Compound  Space group  Method  Volume [Å³/atom]
LiBaCuF6  No. 149  r2SCAN+U  14.4